Computed values

Crystal  Symmetry  Method  Result
YRuSn3  I4mm  r2SCAN  mean Bader charge (Y) 1.69 e; mean Bader charge (Ru) -1.07 e; mean Bader charge (Sn) -0.21 e
Sr2Mg2Pd  C2/c, #15  r2SCAN  electrons per atom (filled shells, Pd 4d) 9.7; band centre from the Fermi level (filled shells, Pd 4d) -2.89 eV